First-principles data

| Compound | Space group | Case | Theory | Remark | Result |
|---|---|---|---|---|---|
| HfSiTe | - | free-standing 2D crystal | r2SCAN meta-GGA | doubtful | density of electronic states g(E) within roughly 0.2 eV on either side of the Fermi level 0.285 states/eV per atom |
| monoclinic NbTe2 | C2/m | +1.6% biaxial strain in the (001) plane | optB88-vdW | - | density of electronic states g(E) within roughly 0.2 eV on either side of the Fermi level 0.488 states/eV per atom; elastic strain energy 3.714 meV atom⁻¹; avg. in-plane stress (+ = tension) 1.219 GPa |
| NbVC2 | R-3m, No. 166 | - | DFT (PBEsol) | - | density of electronic states g(E) within roughly 0.2 eV on either side of the Fermi level 0.451 states/eV per atom; mean carrier speed at the Fermi energy 4.680 10⁵ m/s |
| Hg6PAs | P-6m2 | at 0.5 GPa | PBE+D3(BJ) | - | density of electronic states g(E) within roughly 0.2 eV on either side of the Fermi level 0.467 states/eV per atom |
| SnBiF | P3m1, No. 156 | - | DFT-LDA | - | density of electronic states g(E) within roughly 0.2 eV on either side of the Fermi level 0.549 states/eV per atom |
| ScMoN3 | P4mm, No. 99 | - | optB86b-vdW | doubtful | density of electronic states g(E) within roughly 0.2 eV on either side of the Fermi level 0.051 states/eV per atom |
| ZrTi2N3 | P-3m1, No. 164 | (0001) biaxial strain, ε = +3% | RPBE | - | density of electronic states g(E) within roughly 0.2 eV on either side of the Fermi level 0.384 states/eV per atom |
| Sc2InP3 | P-6m2, No. 187 | fixed Sc2GaP3 cell | r2SCAN meta-GGA | - | density of electronic states g(E) within roughly 0.2 eV on either side of the Fermi level 0.167 states/eV per atom |
| bcc Pb | - | - | r2SCAN+D3(BJ) | - | density of electronic states g(E) within roughly 0.2 eV on either side of the Fermi level 0.559 states/eV per atom; mean carrier speed at the Fermi energy 13.92 10⁵ m/s |
| CrMoN2 | P-3m1, No. 164 | (10-10) biaxial strain, ε = +1% | DFT-LDA | doubtful | density of electronic states g(E) within roughly 0.2 eV on either side of the Fermi level 0.697 states/eV per atom; mean carrier speed at the Fermi energy 4.276 10⁵ m/s |
| CoAgInSb | Pmn21, No. 31 | - | PW91 | - | density of electronic states g(E) within roughly 0.2 eV on either side of the Fermi level 0.634 states/eV per atom |
| PbGeS2Se2 | - | free-standing 2D crystal | DFT (PBE) | - | density of electronic states g(E) within roughly 0.2 eV on either side of the Fermi level 0.241 states/eV per atom |
| 2H-NbS2 | P63/mmc, No. 194 | - | PBE+D3(BJ) | - | density of electronic states g(E) within roughly 0.2 eV on either side of the Fermi level 0.865 states/eV per atom |
| TiPdZn2 | Fm-3m, No. 225 | [110] axis strained by +2.4%, remaining dimensions unchanged | DFT (PBEsol) | - | density of electronic states g(E) within roughly 0.2 eV on either side of the Fermi level 0.522 states/eV per atom; mean carrier speed at the Fermi energy 3.075 10⁵ m/s; elastic strain energy 5.735 meV atom⁻¹; tension-positive uniaxial stress 5.831 GPa |
| CuCd4As3 | P-6m2, No. 187 | - | vdW-DF-cx | - | density of electronic states g(E) within roughly 0.2 eV on either side of the Fermi level 0.334 states/eV per atom |
| Ba2RuNbO6 | P4/mmm, No. 123 | under 1.5 GPa pressure | optB88-vdW | - | density of electronic states g(E) within roughly 0.2 eV on either side of the Fermi level 0.309 states/eV per atom; near-EF spin polarization 4.83 %; largest single-site spin moment (m_max) 0.134 μ_B |
| Sr2TiVO6 | P4/mmm, No. 123 | +1.5% shear deformation between [100] and [001] | DFT (PBEsol) | - | density of electronic states g(E) within roughly 0.2 eV on either side of the Fermi level 0.258 states/eV per atom; near-EF spin polarization 34.93 %; largest single-site spin moment (m_max) 0.499 μ_B; elastic strain energy 0.932 meV atom⁻¹; shear stress τ 1.733 GPa |
| RuRh | P2/m, No. 10 | - | AM05 | - | density of electronic states g(E) within roughly 0.2 eV on either side of the Fermi level 1.050 states/eV per atom |
| β-tin Si | I41/amd | - | LAK | - | density of electronic states g(E) within roughly 0.2 eV on either side of the Fermi level 0.317 states/eV per atom; mean carrier speed at the Fermi energy 13.45 10⁵ m/s; Drude plasma energy ħω_p averaged over directions 10.63 eV; Drude plasma frequency for light polarized in the basal plane 10.40 eV; intraband plasma frequency ωp (E ∥ c) 11.09 eV; directionally averaged resistivity–mean free path product 6.641 10⁻¹⁶ Ω m² |
| Nb6CoCu | Pm-3 | - | DFT (PBEsol) | doubtful: the average over energy may be far from the value at the Fermi level itself, and can even change the other way | density of electronic states g(E) within roughly 0.2 eV on either side of the Fermi level 0.952 states/eV per atom |
| BaCoFeAs2 | I-4m2, No. 119 | (001) biaxial strain, ε = -2% | DFT (PBEsol) | - | density of electronic states g(E) within roughly 0.2 eV on either side of the Fermi level 0.584 states/eV per atom; elastic strain energy 7.913 meV atom⁻¹; avg. in-plane stress (+ = tension) -3.211 GPa |
| PbSi3C2Ge2 | P3m1, No. 156 | - | DFT-LDA | - | density of electronic states g(E) within roughly 0.2 eV on either side of the Fermi level 0.171 states/eV per atom |
| ordered In0.5Al0.5 | Pm-3m, No. 221 | fixed InSn cell | DFT (PBEsol) | - | density of electronic states g(E) within roughly 0.2 eV on either side of the Fermi level 0.506 states/eV per atom; mean carrier speed at the Fermi energy 13.23 10⁵ m/s; C11 16.58 GPa; C12 19.01 GPa; C44 4.17 GPa |
| W2Mo | P-3m1, No. 164 | (0001) biaxial strain, ε = -1.5% | SCAN | - | density of electronic states g(E) within roughly 0.2 eV on either side of the Fermi level 0.445 states/eV per atom; mean carrier speed at the Fermi energy 8.609 10⁵ m/s |
| LuIn3 | Pm-3m, No. 221 | - | r2SCAN+D3(BJ) | doubtful | density of electronic states g(E) within roughly 0.2 eV on either side of the Fermi level 0.409 states/eV per atom |
| gamma'-MoC | P63/mmc | - | DFT (PBEsol) | - | density of electronic states g(E) within roughly 0.2 eV on either side of the Fermi level 0.336 states/eV per atom |
| V3Mn3Sn2 | P-6m2, No. 187 | - | DFT (PBEsol) | - | density of electronic states g(E) within roughly 0.2 eV on either side of the Fermi level 0.914 states/eV per atom; near-EF spin polarization 11.32 %; largest single-site spin moment (m_max) 1.524 μ_B |
| GaBNSb | P-6m2 | - | LDA (VWN) | doubtful | density of electronic states g(E) within roughly 0.2 eV on either side of the Fermi level 0.022 states/eV per atom |
| TeCrO6 | Amm2 | - | rev-vdW-DF2 | doubtful | density of electronic states g(E) within roughly 0.2 eV on either side of the Fermi level 0.163 states/eV per atom |
| Ba2BiSbO6 | P4/mmm | +3.6% shear strain between [001] and [110] | DFT (PBE) | - | density of electronic states g(E) within roughly 0.2 eV on either side of the Fermi level 0.161 states/eV per atom; elastic strain energy 3.595 meV atom⁻¹; shear stress τ 1.835 GPa |
| ordered In0.75Ga0.25Se | Cmmm, No. 65 | - | r2SCAN meta-GGA | - | density of electronic states g(E) within roughly 0.2 eV on either side of the Fermi level 0.360 states/eV per atom |
| ordered TiSe0.5S0.5 | Imm2, No. 44 | - | DFT (PBEsol) | doubtful | density of electronic states g(E) within roughly 0.2 eV on either side of the Fermi level 0.211 states/eV per atom |